## diamond-cubic Ge (Fd3̄m), monovacancy neighboring interstitial H, at the measured lattice, charge 0, spin 1/2, about Cs symmetry, nucleus: Ge with 4 Ge at 2.45 to 2.48 Å, 2.48 Å from the atom with the most spin, mean of 2 alike
HSE06 results
remark: probably depends on the cell's size; sensitive to the k-mesh; rough, as it's sensitive to the k-mesh; the isotropic part lacks core polarization
⁷³Ge hyperfine principal value A_1 (ordered by increasing magnitude): -3.21 MHz
⁷³Ge principal hyperfine coupling constant of intermediate magnitude: -4.06 MHz
⁷³Ge principal hyperfine coupling constant (largest in magnitude): -10.9 MHz